Calculated properties

Formula & Space group & Case & Functional & Largest lasting moment of a d shell in the paramagnet [μB] & Largest instantaneous moment of a d shell [μB] \\
\hline
Ti$_{2}$IrCo & #166 & Pt$_{\mathrm{Co}}$ defect, 1/8 substitution & PBEsol+DMFT & 0.982 & 1.603 \\